Simulation summary

Formula; System; Theory; Remark; ΔE_seg for the preferred segregation site, vs an interstitial site in bulk RuAl (<0 = bound) [eV]
interstitial N atom at the Σ9 (221)[1-10] symmetric tilt boundary of CsCl-structured RuAl; 1 solute atom per 0.80 nm²; PBEsol; not checked against measurements; -0.68